Calculated properties

r²SCAN predicts that Zr2AuAg(110) surface (#99) (7.4 Å slab) has an average nearest-neighbor distance ⟨d_NN⟩ of 2.825 Å, a vertical distance between the film's topmost and bottommost nuclei of 5.089 Å and a shortest interatomic distance d_min of 2.760 Å.